the reaction Ir(C2H4)2(Cp)* → Ir(C2H4)2* + (Cp)* on Al/Ir-terminated IrAl(110) was studied in optB88-vdW//rev-vdW-DF2 (remark: this method puts whole depositions too far uphill), where its ΔE of reaction with adsorbates at infinite separation equals -1.89 eV.
The reaction MoO2Cl2 → MoOCl2* + O* at a full inhibitor layer of N,N-dimethylaniline (bound by PhNMe2 → C8H10N* + ½ H2; 2.0 per nm²) on bare Mo(110) (1.54 nm² cell) was studied in r²SCAN+rVV10 (remark: not checked against measurements), where its reaction energy to the adsorbed products, relative to the separated reactants equals -2.67 eV.
Within r²SCAN+rVV10//rev-vdW-DF2, the surface step CH3CH2C(O)CHCCHC* + O* → CH3CH2C(O)CHCCC* + OH* on the (211) face of iridium (remark: not checked against measurements) is found to have a ΔE of reaction with adsorbates at infinite separation of 0.51 eV.
Within RPBE//rev-vdW-DF2, Mo(NH2)I2* dissociation to Mo(NH2)I* and I* on the Mo/N termination of β-Mo2N(001) (remark: this method puts whole depositions too far uphill; the program warned about an electronic state) is found to have a ΔE of reaction with adsorbates at infinite separation of -0.55 eV.
the reaction SiFCH3* → SiCH3* + F* on W(110) was studied in rev-vdW-DF2 (remark: not checked against measurements), where its ΔE of reaction with adsorbates at infinite separation equals -0.49 eV.
Within r²SCAN+rVV10//rev-vdW-DF2, the surface step CH3C(CH3)N* + O* → CH3C(CH2)N* + OH* on the (0001) face of cobalt (remark: not checked against measurements) is found to have a ΔE of reaction with adsorbates at infinite separation of -0.11 eV.
The reaction PH2(tBu) → PH(tBu)* + H* (opening one of the surface's Si-O bonds; PH2(tBu) = (tert-butyl)phosphine) on dried amorphous SiO2 surface exposing strained Si sites (free OH density 1.4 nm⁻²) (simulation cell cross-section 1.45 nm²) was studied in r²SCAN+rVV10 (remark: not checked against measurements; one patch of a glass that a learned potential made; the slab has a lower form), where its reaction energy to the adsorbed products, relative to the separated reactants equals -0.81 eV.
Within rev-vdW-DF2//r²SCAN+rVV10, the reaction C4H9S* → C4H8 + S* + H* at a full inhibitor layer of butanethiol (bound by BuSH + OH* → C4H9S* + H2O; 2.7 per nm²) on a-TiO2 (4.1 OH/nm²) (simulation cell cross-section 1.46 nm²) (remark: r2SCAN+rVV10 missed its lab check on layers' densities and losses; one patch of a glass that a learned potential made; other bonds change too) is found to have a heat of reaction at the DFT energy level (ΔE), to adsorbed products of 1.20 eV, an energy of reaction to the separated products of 1.80 eV and a reaction energy for desorption of the gaseous product of 0.60 eV.
Within r²SCAN+rVV10, the reaction O-H* + Hf(NEtMe)4 → O-Hf(NEtMe)3* + HNEtMe (first ligand exchange) on hydroxylated monoclinic ZrO2(-111), with 2.3 terminal OH, 2.3 bridging OH and 2.3 H2O per nm² (1.33 nm² cell) (remark: not checked against measurements) is found to have a reaction energy after desorption of the gaseous product, relative to the separated reactants of -1.76 eV, an energy of reaction from isolated reactants to isolated products, at the best site identified of -2.63 eV, an energy change from separated reactants to products still adsorbed on the surface of -2.33 eV and an energy cost of desorbing the gaseous product from the surface of 0.57 eV.
Within r²SCAN+rVV10//rev-vdW-DF2, the elementary step *SiH2Br2 → *SiHBr2 + *H on the Si/Ti-terminated (131) facet of TiSi2 (C54 structure, a < b < c) (remark: not checked against measurements; an adsorbate has partly split) is found to have a ΔE of reaction with adsorbates at infinite separation of -0.49 eV.
SiHCH3(ads) → CH3(ads) + SiH(ads) on Cu(111) was studied in rev-vdW-DF2 (remark: not checked against measurements), where its ΔE of reaction with adsorbates at infinite separation equals 0.86 eV.
the surface step CCHCHCHC* + O* → CCHCCHC* + OH* on the (0001) face of ruthenium was studied in r²SCAN+rVV10//rev-vdW-DF2 (remark: not checked against measurements), where its ΔE of reaction with adsorbates at infinite separation equals 1.37 eV.